At the ωB97X-D3(BJ) level, gaseous RuCl(OH)⁻ (quartet, anion of: chloro(hydroxo)ruthenium) shows a harmonic vibrational wavenumber (mode 1 of 6, in increasing order) of 100 cm-1, a harmonic vibrational wavenumber (mode 2 of 6, in increasing order) of 115 cm-1, a harmonic vibrational wavenumber (mode 3 of 6, in increasing order) of 314 cm-1, a harmonic vibrational wavenumber (mode 4 of 6, in increasing order) of 528 cm-1, a harmonic vibrational wavenumber (mode 5 of 6, in increasing order) of 538 cm-1 and a harmonic vibrational wavenumber (mode 6 of 6, in increasing order) of 3903 cm-1.
According to r2SCAN+rVV10, the band of the Si-O stretch of OH bonded to Si (mixed with the motion of the slab's own bonds; one mode per cell) at the reacting site before the step O-SiH2I* + H2O → O-SiH2(OH)* + HI (earlier: SiH2I2 binds at O-H and loses I as HI) on α-cristobalite SiO2(101) with 4.9 single silanols per nm² (1.6 nm² cell) (remark: such values missed their lab check in r2SCAN+rVV10) has a harmonic wavenumber of 940 cm-1 and a harmonic wavenumber ν̃ of the deuterated analogue (D instead of H) of 922 cm-1.
According to rev-vdW-DF2, the band of the twist of CH2 bonded to C and N (mixed with the wag of CH2 bonded to C and N; 4 modes per cell) at the reacting site after the step Hf(NEtMe)4 → Hf(NEtMe)3* + NEtMe* on bare Si(100), with buckled dimers (p(2×2)) (1.2 nm² cell) (remark: the product may have lower forms) has an intensity-weighted mean harmonic frequency of 1286 cm-1.
According to PBEsol at r2SCAN's lattice, a N interstitial defect in m-ZrO₂ (charge +3, C1 symmetry, local vibrational mode: the highest of 3, mainly a stretch of O-N) (remark: its lab check passed, but had no case like this) has a harmonic wavenumber of 1258 cm-1.
According to HSE06 at r2SCAN's lattice, a Sc-on-Hf substitution paired with a H interstitial defect in HfZrO₄ (Pc, no. 7) (polar orthorhombic phase, Hf and Zr in alternate (001) planes, charge +1, C1 symmetry, local vibrational mode: the 2nd highest of 3, a bend or wag of H across its bond to O) has a harmonic wavenumber of 999 cm-1.
At the RPBE at r2SCAN's lattice level, a N-on-O substitution paired with a Sc monovacancy in cubic Sc₂O₃ (Ia3̄, no. 206) (charge +2, C1 symmetry, local vibrational mode: the 3rd highest of 3) (remark: its lab check passed, but had no case like this) shows a harmonic wavenumber of 797 cm-1.
According to RPBE at r2SCAN's lattice, a P-on-Si substitution paired with a H interstitial defect in sinoite (Si₂N₂O) (charge 0, C1 symmetry, local vibrational mode: the highest of 4, mainly a stretch of P-H) has a harmonic wavenumber of 2319 cm-1.
According to r2SCAN, a N interstitial defect in β-Ga₂O₃ (charge +2, C1 symmetry, local vibrational mode: the 2nd highest of 2) (remark: its lab check passed, but had no case like this) has a harmonic wavenumber of 945 cm-1, a ν̃_harm (¹⁴N → ¹⁵N at the defect's N) of 924 cm-1 and a harmonic frequency ω with an O atom 1.39 Å away from the defect's N labeled as ¹⁸O instead of ¹⁶O of 934 cm-1.
According to RPBE at r2SCAN's lattice, B on Hf's site in monoclinic HfO2 (P21/c) (charge -1, C1 symmetry, local vibrational mode: the 2nd highest of 3) (remark: its lab check passed, but had no case like this) has a harmonic wavenumber of 1134 cm-1.
At the PBEsol level, the band of the antisymmetric Hf-Cl stretch of Cl bonded to Hf (mixed with the skeletal bend at In bonded to six O; the higher in wavenumber of 2 such; one mode per cell) at the reacting site after the step O-H* + HfCl4 → O-HfCl3* + HCl on hydroxyl-terminated bixbyite In₂O₃(111) with 3.4 bridging OH groups per square nanometer (1.8 nm² supercell) (remark: such values missed their lab check in r2SCAN+rVV10; the product may have lower forms; less sure, as it couples to atoms that were held) shows a harmonic wavenumber of 372 cm-1.
According to r2SCAN, a C antisite on the Si site paired with a H interstitial defect in 4H-SiC (4H polytype, charge +1, Cs symmetry, local vibrational mode: the 3rd highest of 6) (remark: may lie within the host's longitudinal optical band) has a harmonic wavenumber of 998 cm-1, a harmonic frequency calculated in the 96-atom host supercell with one k-point of 996 cm-1, a harmonic vibrational frequency of the deuterated defect (H → D) of 991 cm-1 and a harmonic LVM frequency (defect carbon as ¹³C instead of ¹²C) of 983 cm-1.
According to r2SCAN+rVV10, a gain peak (mostly the Ge-H stretch of GeH bonded to three Ge) in the infrared difference spectrum (after less before, reacting groups only, field normal to the surface, 20 cm-1 line width) of the step Ge-H* + MoO2Cl2 → Ge-MoO2Cl* + HCl on H-passivated Ge(100)-2×1 surface made up of H–Ge–Ge–H dimers (1.3 nm² supercell) (remark: the product may have lower forms) has a harmonic wavenumber of 2089 cm-1.
At the rev-vdW-DF2 level, the band of the umbrella of CH3 bonded to N (4 modes per cell) at the reacting site after the step N-H* + HfCp(NMe2)3 → N-Hf(C5H5)(NMe2)2* + HNMe2 on (0001)-oriented β-Si₃N₄ with 6.0 NH₂ and 6.0 NH surface species per nm² (1.5 nm² supercell) (remark: such values missed their lab check in r2SCAN+rVV10; the product may have lower forms) shows an intensity-weighted mean harmonic frequency of 1405 cm-1.
At the r2SCAN level, a S monovacancy paired with a H interstitial defect in 2H-WS₂ (2H polytype, at the measured lattice, charge +1, C3v symmetry, local vibrational mode: the 2nd highest of 2, 2-fold degenerate) shows a harmonic wavenumber of 828 cm-1, a wavenumber ν̃ in the harmonic approximation from the smaller displacement set of the XC functional comparison of 834 cm-1 and a harmonic vibrational frequency of the deuterated defect (H → D) of 587 cm-1.
According to ωB97X-D3(BJ), gaseous SI2⁻ (doublet, anion of: sulfur diiodide) has a harmonic vibrational wavenumber (mode 1 of 3, in increasing order) of 14 cm-1, a harmonic vibrational wavenumber (mode 2 of 3, in increasing order) of 160 cm-1 and a harmonic vibrational wavenumber (mode 3 of 3, in increasing order) of 377 cm-1.
At the r2SCAN level, Al on Y's site next to interstitial H in cubic Y2O3 (Ia-3) (charge +1, C1 symmetry, local vibrational mode: the 5th highest of 6, mainly a stretch of O-Al) (remark: its lab check passed, but had no case like this; the structure may be metastable in r2SCAN; may lie within the host's longitudinal optical band) shows a harmonic wavenumber of 641 cm-1.
At the r2SCAN+rVV10 level, the band of the antisymmetric Al-F stretch of F bonded to two Al (mixed with the motion of the slab's own bonds; one mode per cell) on amorphous Al₂O₃ with a surface F coverage of 7.2 nm⁻² (1.1 nm² supercell) (remark: such values missed their lab check in r2SCAN+rVV10; one small patch, and a learned potential made the glass; less sure, as it couples to atoms that were held) shows a harmonic wavenumber of 579 cm-1.
According to rev-vdW-DF2, the band of the bend of SiH bonded to two Ge and Si (mixed with the bend of SiH bonded to three Ge; 5 modes per cell) on dimerized 2×1 (100) surface of Si₀.₅Ge₀.₅ with one hydrogen atom chemisorbed on each dimer atom (1.2 nm² supercell) (remark: one random arrangement of the alloy) has an intensity-weighted mean harmonic frequency of 586 cm-1.
According to r2SCAN+rVV10, the band of the antisymmetric Mo-O stretch of O bonded to Mo (mixed with the twist of NH2 bonded to Al and Mo; one mode per cell) at the reacting site after the step N-H* + MoO2Cl2 → N-MoO2Cl* + HCl on AlN(10-10), with one NH2 on each top Al and one H on each top N (0.9 nm² cell) (remark: the product may have lower forms) has a harmonic wavenumber of 885 cm-1.